Calculated properties

- surface reaction NbBr5(a) → NbBr4(a) + Br(a) on the Si termination of NbSi2(10-12) in the presence of 13.7 preadsorbed Si atoms per nm², supercell area of 1.53 nm²: r2SCAN+rVV10//rev-vdW-DF2 (remark: the same calculation in rev-vdW-DF2 missed its lab check on clean surfaces' barriers; the layer has a lower arrangement that the search missed; the barrier may be too high, as the path starts above the reactants' lowest state; the surface itself rearranges) apparent activation energy relative to the gas-phase reactant -1.59 eV
- reaction Mo(CH2CHCH2)Cp(CO)2* → Mo(CH2CHCH)Cp(CO)2* + H* on Mo(110) precovered with 11.4 O per nm², supercell area of 1.75 nm²: r2SCAN+rVV10//rev-vdW-DF2 (remark: the same calculation in rev-vdW-DF2 missed its lab check on clean surfaces' barriers; the layer has a lower arrangement that the search missed; the layer rearranges into a higher form than its reference, and a lower one may exist) apparent activation energy relative to the gas-phase reactant -1.60 eV, transition-state destabilization relative to the clean surface, both energies referenced to the gas (positive = less stable) 3.23 eV
- reaction Rh(MeCp)(chd)* → Rh(cyclo[C(CH2)CHCHCHCH])(chd)* + H* on Rh(111) precovered with 7.6 O per nm², 1.57 nm² cell, chd: 1,3-cyclohexadiene: optB88-vdW//rev-vdW-DF2 (remark: the same calculation in rev-vdW-DF2 missed its lab check on clean surfaces' barriers; the layer has a lower arrangement that the search missed; the barrier may be too high, as the path starts above the reactants' lowest state; the layer rearranges into a higher form than its reference, and a lower one may exist; the search may have missed a lower arrangement of the layer; any barrier to entering the layer is left out) apparent activation energy relative to the gas-phase reactant -0.23 eV
- reaction Al(CH3CH(CH2)CH3)3* → Al(CH3CH(CH2)CH3)2* + CH3CH(CH2)CH3* on Al-terminated RuAl(100) precovered with 1.9 tmm per nm², 1.61 nm² cell, tmm: trimethylenemethane: RPBE//rev-vdW-DF2 (remark: any barrier to entering the layer is left out) apparent activation energy relative to the gas-phase reactant 2.18 eV